Formula & Case & Theory & Remark & Result \\
\hline
P substituting for Al at the coincidence interface of RuAl(110) with Ti(0001) & one solute atom per 1.26 nm², matched at 10:18 surface cells, rotated by 5.3°, Ti strained by -2.2% and -4.2% & r2SCAN meta-GGA & not checked against measurements; an idealized interface, with no sites tried inside the Ti; the conductor would break within itself first & ΔE$_{seg}$ (substitutional in bulk RuAl → Ti fracture surface, negative means binding) 1.10 eV \\
Al-site Mn at the commensurate RuAl(110)/TiN(111) heterointerface, N-terminated on the TiN side & areal solute density 1/1.64 nm⁻², commensurate 13:21 surface cells, θ = 11.3°, ε(TiN) = 1.7%, -1.2% & r2SCAN meta-GGA & not checked against measurements; an idealized interface, with no sites tried inside the TiN; the host has moments that may be an artifact & free surface segregation energy, bulk RuAl substitutional site → RuAl fracture surface (negative when surface-bound) -0.07 eV \\